Calculations on aqueous [In(C2H3O2)3(H2O)3] (octahedral, singlet, ligand bound by 3 carboxyl O; ligand, in any protonation state: acetate) with B3LYP-D4/C-PCM with 12 explicit outer waters yield a mean bond length from In to the ligand's carboxyl O of 2.192 Å, a mean bond length from In to water of 2.192 Å, a number of hydrogen bonds donated to the outer waters of 3 and a number of hydrogen bonds accepted from the outer waters of 7.